Task: estimate the RPBE result for TiN (Fm-3m, cubic) (isotropic in-plane tensile strain, (100) orientation, out-of-plane lattice spacing optimized).
Answer: average in-plane true stress at 0.8% biaxial strain 4.68 GPa, average in-plane true stress at 2% biaxial strain 10.7 GPa and average in-plane true stress at 4% biaxial strain 18.7 GPa